HSEsol run on Au8Al in I4/mmm finished: theoretical band gap E_g = 0.00 eV
hybrid DFT (HSE06) run on TiRuIrAl, (110) film, about 11 Å thick, with Ga for the outermost Al finished: theoretical band gap E_g = 0.00 eV
N12-SX run on Ca2LaAg2Al7 in R-3m finished: theoretical band gap E_g = 0.00 eV
hybrid DFT (HSE06) run on IrGe2 in Fm-3m, (110) facet, slab thickness = 16.7 Å finished: theoretical band gap E_g = 0.00 eV
r2SCAN+SOC run on Nb2W5 in R-3m, (0001) facet, slab thickness = 12.9 Å finished: theoretical band gap E_g = 0.00 eV
hybrid DFT (HSE06) run on RaAgSF in P4/nmm finished: theoretical band gap E_g = 2.25 eV
PBEsol+D3 run on Ca6Si2SO in C2/m finished: theoretical band gap E_g = 0.55 eV
hybrid DFT (HSE06) run on CaHgSn, thin film exposing the (10-10) face, ~8 Å thick, outermost Hg replaced by Au finished: theoretical band gap E_g = 0.00 eV
hybrid DFT (HSE06) run on Ba4N2HBr in R-3m, (11-20) facet, slab thickness = 8.0 Å finished: theoretical band gap E_g = 1.61 eV
r2SCAN+rVV10+SOC run on Ta2WC3 in I4/mmm, (001) surface, 6.6 Å film finished: theoretical band gap E_g = 0.00 eV
DFT (r2SCAN) run on Pd2TeSe2S in P2_1, (100) facet, slab thickness = 6.1 Å finished: theoretical band gap E_g = 0.82 eV
hybrid DFT (HSE06) run on WSnS4 in Pmmn, two-dimensional crystal, 3-layer finished: theoretical band gap E_g = 0.00 eV
HISS run on HfTiMoNi in F-43m, (110) surface, 4.4 Å film finished: theoretical band gap E_g = 0.00 eV
GW (G₀W₀@PBEsol) run on Mg3S2Se in Immm, (100) facet, slab thickness = 5.6 Å finished: theoretical band gap E_g = 2.12 eV
evGW0@r2SCAN run on CaSn2S5 in Pmmn finished: theoretical band gap E_g = 2.84 eV
N12 run on V3Mo2Cr4 in P-3m1, (10-10) facet, slab thickness = 10.8 Å finished: theoretical band gap E_g = 0.00 eV
HSEsol run on Rb2NaAs in Cmcm finished: theoretical band gap E_g = 0.62 eV
DFT (PBEsol) run on Ti8Si in I4/mmm, (100) surface, 17.2 Å film finished: theoretical band gap E_g = 0.00 eV
hybrid DFT (HSE06) run on TlCuZrSe3 in Cmcm, (110) facet, slab thickness = 3.7 Å finished: theoretical band gap E_g = 0.92 eV
hybrid DFT (HSE06) run on V6Mo in R-3, (11-20) facet, slab thickness = 11.1 Å finished: theoretical band gap E_g = 0.00 eV
DFT (PBEsol) run on LiLaRhSi2 in F222 (remark: doubtful: it relaxed to a cell whose proportions differ from the given one's by over 8%) finished: theoretical band gap E_g = 0.00 eV
r2SCAN+rVV10 run on Co2AgCu in R3m, (11-20) facet, slab thickness = 6.5 Å finished: theoretical band gap E_g = 0.00 eV
r2SCAN+D4 run on KLiO in Cmce finished: theoretical band gap E_g = 3.31 eV
r2SCAN+SOC run on Ca3RhCu in Pmmn, (001) facet, slab thickness = 12.9 Å finished: theoretical band gap E_g = 0.00 eV